Zr₆TlAl₆C₉Sb₂ (P-3m1, trigonal) by r2SCAN+rVV10 -> density 5.98 g/cm³, energy above competing phases 40 meV/atom, cohesive energy 6.26 eV/atom, states at Fermi level 0.21 per eV per atom
GeNb₂Mo₂S₈ (Cmce, orthorhombic) by r2SCAN -> density 4.63 g/cm³, energy above competing phases 21 meV/atom, cohesive energy 4.98 eV/atom
BaSrNiCu₂ (Cmcm, orthorhombic) by r2SCAN -> volume 25.3 Å³ per atom
L12 Ni₃Ge(211) (Pm-3m, cubic) by r2SCAN+rVV10 -> surface energy 2.46 J/m²